Within r²SCAN+U, V2O(BO3) (P21/c) is found to have a max. atomic-sphere spin moment m_s of 1.88 μB and a total energy of the lowest non-AM ordering minus that of the lowest AM ordering of -12 meV per magnetic atom.